Calculated properties

a-SiO<sub>2</sub> with a surface fluorine concentration of 4.1 at./nm², etch step (*O)2SiF2 + HF(g) → (*O)SiF3 + *OH (HF breaking the Si-O back bond; once the site has reacted with 1 HF), cleavage of the 1.60 Å bond of the Si initially coordinated by F at 1.56 and 1.57 Å and O at 1.60 and 1.60 Å, cell area 1.45 nm² by transition-state theory on HSE06-D3(BJ)//r2SCAN+rVV10 with a ωB97M-V cluster correction (remark: r2SCAN+rVV10 missed its lab check on barriers; one patch of a glass that a learned potential made; one site of one small amorphous model; the surface is metastable, as it has a lower form) → log base 10 of the number of barrier crossings per second per open site from the gas at 25 °C and 1 Torr -12.4, log base 10 of the number of barrier crossings per second per open site from the gas at 250 °C and 1 Torr -6.3, log base 10 of the number of barrier crossings per second per open site from the gas at 600 °C and 1 Torr -2.9, log10 of the elementary-step rate constant in s⁻¹ from the adsorbed state at T = 25 °C -7.4, log10 of the elementary-step rate constant in s⁻¹ from the adsorbed state at T = 250 °C 0.9, log10 of the elementary-step rate constant in s⁻¹ from the adsorbed state at T = 600 °C 5.2
H-Si(110) surface with each top Si atom singly terminated, etch step (*Si)(*SiH)2SiBr + H2O(g) → (*Si)(*SiH)SiBr(OH) + *SiH2 (H2O breaking the Si-Si chain bond), in-plane cell area of 1.25 nm² by transition-state theory on HSE06-D3(BJ)//r2SCAN+rVV10 (remark: r2SCAN+rVV10 missed its lab check on barriers) → log base 10 of the number of barrier crossings per second per open site from the gas at 25 °C and 1 Torr -37.9, log base 10 of the number of barrier crossings per second per open site from the gas at 250 °C and 1 Torr -20.6, log base 10 of the number of barrier crossings per second per open site from the gas at 600 °C and 1 Torr -11.2, log10 of the elementary-step rate constant in s⁻¹ from the adsorbed state at T = 25 °C -32.1, log10 of the elementary-step rate constant in s⁻¹ from the adsorbed state at T = 250 °C -14.0